Computed values

compound & case & theory & remark & solute segregation energy, referenced to a substitutional site in bulk IrAl (negative values favour segregation) [eV] \\
\hline
substitutional Ti at the Al site of the Σ5 (310)[001] symmetric tilt grain boundary in CsCl-type IrAl & substituted for Al where the boundary is most open, one solute atom per 0.85 nm² of grain boundary & r2SCAN & not checked against measurements & -0.60 \\